We ran vdW-DF-cx on niobium replacing molybdenum (Nb_Mo) in TaMoS4 (#187) (1 in 4) (remark: doubtful) and found that its density of states within about 0.4 eV of the Fermi level is 0.458 states/eV per atom.
When tellurium replacing antimony (Te_Sb) in Ga3PAsSb (#156) (1 in 4) is calculated with DFT (PBE) (remark: doubtful: it includes the strain energy of another functional's geometry), the substitution energy is 0.11 eV.
When an antifluorite Li2S(111) slab (13.2 Å film) is calculated with DFT (PBE), the surface energy is 0.33 J/m2.
We ran PBE+D3 on ordered Mg0.5Cd0.25Zn0.25O (#38) (remark: doubtful: it includes the strain energy of another functional's geometry) and found that its formation energy is -1.93 eV/atom.
We ran DFT (r2SCAN) on half-Heusler ScAuSn (F-43m) (remark: doubtful: the gap is so narrow that the bands may be inverted) and found that its hole mass (harmonic mean over directions) is 0.309 m_e.
When the (11-20) surface of In5P3As2 (R3m) (4.2 Å film) is calculated with DFT (PBEsol), the mean distance to the nearest neighbour is 2.518 Å, the distance between the film's outermost nuclei is 2.838 Å and the shortest distance between two atoms is 2.481 Å.
We ran DFT (PBE) on niobium replacing zirconium (Nb_Zr) in Zr4H7O (#215) (1 in 8) and found that its density of states within about 0.4 eV of the Fermi level is 0.348 states/eV per atom.
We ran DFT (PBE) on boron replacing carbon (B_C) (site 5 of 7) in 21R-SiC (14.3% B) and found that its lattice constant a is 3.103 Å, its lattice constant c is 54.39 Å, its mean distance from the doped site to its 4 nearest neighbours is 2.016 Å and its change in volume per atom is 2.901 %.
When antifluorite Mg2Sn (Fm-3m) is calculated with DFT (PBE), the lattice constant a is 6.802 Å, the density is 3.531 g/cm³, the mean distance to the nearest neighbour is 2.945 Å and the shortest distance between two atoms is 2.945 Å. As measured, it has a = 6.75 Å (300 K) and a density of 3.53 g/cm³ (antifluorite).
We ran DFT (PBE) on the (001) surface plane of karrooite (MgTi2O5) (10.0 Å film) and found that its electron affinity is 3.83 eV.
When the (110) surface of zinc-blende GaSb (F-43m) (8.6 Å film) is calculated with DFT (PBEsol), the electron affinity is 4.05 eV. When it is measured, the electron affinity is 4.06 eV (single crystal, (110) face, photoelectric threshold minus gap).
When the (010) surface of CuIn2 (C2/m) (5.2 Å film) is calculated with DFT (PBEsol), the work function is 4.27 eV.
When Ti8C5 (#166) is calculated with DFT (r2SCAN), the lattice constant a is 6.127 Å and the lattice constant c is 14.87 Å. When Ti8C5 (R-3m) is measured, a = 6.115, c = 14.9 Å (trigonal ordered).
When bromine replacing oxygen (Br_O) (next to 2 Ta and 1 W) in TaWO4 (#65) (6.25% Br) is calculated with DFT (r2SCAN), the lattice constant a is 7.245 Å, the lattice constant b is 6.878 Å, the lattice constant c is 2.891 Å, the mean distance from the doped site to its 3 nearest neighbours is 2.491 Å and the change in volume per atom is 5.615 %.
When oxygen replacing nitrogen (O_N) (site 2 of 4) in alpha-Ge3N4 (1 in 16) is calculated with DFT (LDA) (remark: doubtful), the net spin moment of the cell is 0.009 μB and the largest spin moment on one atom is 0.000 μB.
We ran PBEsol0 on a Si5CGe4(100) slab (#44) (3.7 Å film) and found that its electron affinity is 4.02 eV.